Calculated properties

Al4NiZnO8 (space group R3m, No. 160) was studied in r2SCAN+U and HSE06, where its wavenumber of the most intense infrared band equals 488 cm-1, its IIR of the strongest band equals 3203 km/mol, its total IR intensity equals 10051 km/mol and its maximum polar-mode LO frequency ωLO equals 837 cm-1.
Within DFT-HSE06, InMgDy (space group P-62m, No. 189) is found to have a 300 K intrinsic carrier concentration of 3.4e+20 cm⁻³, a 600 K intrinsic carrier concentration of 3.6e+20 cm⁻³ and a 900 K intrinsic carrier concentration of 4.2e+20 cm⁻³.
Ba3AlAs3 (space group Cmce) was studied in r2SCAN and r2SCAN+rVV10, where its maximum polar-mode LO frequency ωLO equals 344 cm-1.
Cr2MnS4 (space group C2/m, No. 12) was studied in DFT-r2SCAN, where its specific heat capacity at 300 K equals 0.548 J/(g K).
CaAl2Si2-type Cd2BaAs2 (space group P-3m1, No. 164) was studied in r2SCAN+SOC (remark: The undoped crystal's own electrons and holes change the coefficient by 10 μV/K or more up to 10¹⁹ per cm³ at 900 K, and the second set's often at heavier doping and lower temperature too. Those values hang on the gap, and on giving electrons and holes the same relaxation time. r2SCAN usually makes a gap too narrow. HSE06 gives these bands a gap of 0.88 eV), where its undoped conductivity σ divided by scattering time τ at 600 K equals 0.0075 ×10¹⁸ per Ω m s and its undoped conductivity σ divided by scattering time τ at 900 K equals 0.12 ×10¹⁸ per Ω m s.
Electrons in MgIn2Te4 (space group I-4) was studied in HSE06+SOC, where its maximum S²σ/τ at 300 K equals 9.2 ×10¹⁰ W/(m K² s), its maximum S²σ/τ at 600 K equals 31 ×10¹⁰ W/(m K² s) and its maximum S²σ/τ at 900 K equals 55 ×10¹⁰ W/(m K² s).
Within DFT-r2SCAN, NbGdO4 (space group P2/c, No. 13) is found to have a square root of the a-axis mean-square displacement of O at 298 K of 0.078 Å, an rms displacement u_rms of O along [010] at T = 298 K of 0.079 Å and a u_rms,∥c(O, 298 K) of 0.081 Å.
Electrons in Ag3TaTe4 (space group P-43m) was studied in r2SCAN+SOC (remark: The undoped crystal's own electrons and holes change the coefficient by 10 μV/K or more up to 10¹⁸ per cm³ at 900 K, and the second set's often at heavier doping and lower temperature too. Those values hang on the gap, and on giving electrons and holes the same relaxation time. r2SCAN usually makes a gap too narrow. HSE06 gives these bands a gap of 1.75 eV), where its thermoelectric power at 600 K and a carrier density of 1e+18 cm⁻³ equals -693 μV/K, its thermoelectric power at 600 K and a carrier density of 1e+19 cm⁻³ equals -494 μV/K, its thermoelectric power at 600 K and a carrier density of 1e+20 cm⁻³ equals -297 μV/K and its thermoelectric power at 600 K and a carrier density of 1e+21 cm⁻³ equals -108 μV/K.
Hole carriers in AsOF3 (space group P1, No. 1) was studied in r2SCAN+SOC, where its maximum S²σ/τ at 300 K equals 10 ×10¹⁰ W/(m K² s), its maximum S²σ/τ at 600 K equals 15 ×10¹⁰ W/(m K² s) and its maximum S²σ/τ at 900 K equals 15 ×10¹⁰ W/(m K² s).
Within r2SCAN+SOC, hole carriers in Ag2CaTe2 (space group P-3m1, No. 164) is found to have a thermoelectric power at 300 K and a carrier density of 1e+18 cm⁻³ of 364 μV/K, a thermoelectric power at 300 K and a carrier density of 1e+19 cm⁻³ of 190 μV/K, a thermoelectric power at 300 K and a carrier density of 1e+20 cm⁻³ of 112 μV/K and a thermoelectric power at 300 K and a carrier density of 1e+21 cm⁻³ of 31 μV/K.
SnGaAgS4 (space group I-4, No. 82) was studied in r2SCAN+rVV10 and r2SCAN (remark: signs depend on the cell's orientation), where its d14 equals -10.2 pC/N, its d15 equals -1.3 pC/N, its d31 equals 1.8 pC/N and its d36 equals -12.9 pC/N.
Sr3Si2As4 (space group C2/c, No. 15) (T = 600 K) was studied in r2SCAN+rVV10, where its lattice thermal conductivity (kL) equals 1.9 W m⁻¹ K⁻¹, its isotopically pure lattice thermal conductivity equals 1.9 W m⁻¹ K⁻¹, its phonon thermal conductivity κph in grains of size 100 nm equals 1.5 W m⁻¹ K⁻¹, its lattice contribution to the thermal diffusivity equals 1.2 mm²/s, its volumetric heat capacity at constant volume equals 1.52 MJ/(m³ K) and its heat-capacity-weighted anharmonic phonon linewidth as a percentage of frequency equals 2.4.